## TaZn2 in Fd-3m, no. 227
r²SCAN+SOC results
total DOS at the Fermi energy: 0.385 states/eV per atom
Voigt–Reuss–Hill shear modulus: 107.2 GPa
VRH-averaged elastic modulus E: 265.4 GPa
stiffness matrix element C11: 316.5 GPa
stiffness matrix element C12: 95.19 GPa
stiffness matrix element C44: 104.9 GPa

## Co4N in Pm-3m
PBEsol results
total DOS at the Fermi energy: 1.482 states/eV per atom
spin polarisation near the Fermi level: -81.98 %
Voigt–Reuss–Hill shear modulus: 113.3 GPa
VRH-averaged elastic modulus E: 295.8 GPa
stiffness matrix element C11: 462.9 GPa
stiffness matrix element C12: 149.0 GPa

## HfNbN2 in Pmmn, no. 59
r2SCAN results
total DOS at the Fermi energy: 0.276 states/eV per atom

## NiAs-type PtSn in P63/mmc
WC results
total DOS at the Fermi energy: 0.388 states/eV per atom
Fermi velocity averaged over the Fermi surface: 9.397 10⁵ m/s